DFT results

Task: estimate the r2SCAN+rVV10 result for Cs4PoSe in No. 123.
Answer: calculated direct gap E_g^dir 1.80 eV and bandgap calculated with spin–orbit coupling (SOC) 1.39 eV

Task: estimate the HSE06 result for Ca4H5Si3B5O20 in No. 1.
Answer: calculated direct gap E_g^dir 7.58 eV and bandgap calculated with spin–orbit coupling (SOC) 7.45 eV